First-principles data

Ga1 La2 Pd4 Sb3 (space group P-4m2, tetragonal) | r²SCAN | bulk modulus divided by modulus of rigidity 3.80
Cr5 Si1 (space group Cmmm, orthorhombic) | r²SCAN | bulk modulus divided by modulus of rigidity 1.01
La3Y2Se6 (space group R-3m) | r²SCAN+rVV10 | bulk modulus divided by modulus of rigidity 2.16 | compressional wave velocity 3.49 km s⁻¹ | shear-wave speed cs 1.87 km s⁻¹ | average sound velocity 2.09 km s⁻¹
Au3 Ca2 Cu1 Ga4 (space group P-4m2, tetragonal) | r²SCAN (remark: metallic, and in good metals electrons carry most of the heat) | bulk modulus divided by modulus of rigidity 4.41 | compressional wave velocity 3.57 km s⁻¹ | shear-wave speed cs 1.49 km s⁻¹ | average sound velocity 1.69 km s⁻¹ | θ_Debye 186 K | κ_min 0.50 W m⁻¹ K⁻¹
Ga1 Pd2 Sn1 Sr1 (space group P4/nmm, tetragonal) | r²SCAN | bulk modulus divided by modulus of rigidity 5.95 | compressional wave velocity 3.68 km s⁻¹ | shear-wave speed cs 1.36 km s⁻¹ | average sound velocity 1.55 km s⁻¹
La2Zn4Ga3Ge (space group P-4m2) | r²SCAN | bulk modulus divided by modulus of rigidity 2.31
LaNiZnSn2 (space group P4/nmm) | r²SCAN | bulk modulus divided by modulus of rigidity 3.45 | shear-wave speed cs 1.78 km s⁻¹ | average sound velocity 2.00 km s⁻¹ | θ_Debye 214 K
calcium nickel nitride (space group P42/mmc, tetragonal) | r²SCAN | bulk modulus divided by modulus of rigidity 1.95 | compressional wave velocity 6.72 km s⁻¹ | shear-wave speed cs 3.71 km s⁻¹ | average sound velocity 4.13 km s⁻¹ | θ_Debye 503 K | κ_min 1.3 W m⁻¹ K⁻¹
Ta1 V4 Zr1 (space group F-43m, cubic) | r²SCAN | bulk modulus divided by modulus of rigidity 7.82 | shear-wave speed cs 1.58 km s⁻¹ | average sound velocity 1.80 km s⁻¹ | θ_Debye 214 K
Ga3 La2 Ni1 Pt4 (space group P-4m2, tetragonal) | r²SCAN | bulk modulus divided by modulus of rigidity 3.69
Fe1 In1 Rh2 (space group P4/mmm, tetragonal) | r²SCAN | bulk modulus divided by modulus of rigidity 3.11
Mn3 Ni2 Y1 (space group Amm2, orthorhombic) | r²SCAN (remark: metallic, and in good metals electrons carry most of the heat) | bulk modulus divided by modulus of rigidity 1.78 | compressional wave velocity 5.09 km s⁻¹ | shear-wave speed cs 2.89 km s⁻¹ | average sound velocity 3.21 km s⁻¹ | θ_Debye 382 K | κ_min 0.97 W m⁻¹ K⁻¹